Calculated properties

CaO<sub>4</sub>Br<sub>2</sub> (Ccce) by rVV10 → formation energy per atom -1.03 eV/atom
MgBeHg<sub>2</sub>Te<sub>4</sub> (I-42m) by HSE06 → formation energy per atom -0.49 eV/atom
TiGeO4 (C2221) by PBEsol → formation energy per atom -2.37 eV/atom
Co<sub>3</sub>GeAl<sub>2</sub> (P4/mmm) by LDA (remark: doubtful) → formation energy per atom -0.52 eV/atom
K<sub>2</sub>InBr<sub>5</sub> (C2) by r2SCAN → formation energy per atom -1.61 eV/atom
CoBiTe (Pmn2<sub>1</sub>) by WC (remark: doubtful: it includes the strain energy of another functional's geometry) → formation energy per atom -0.17 eV/atom
NaZnAs (P6<sub>3</sub>/mmc) by mBEEF → formation energy per atom -0.48 eV/atom
Ru<sub>3</sub>Ir (P6<sub>3</sub>/mmc) by MS2 → formation energy per atom -0.06 eV/atom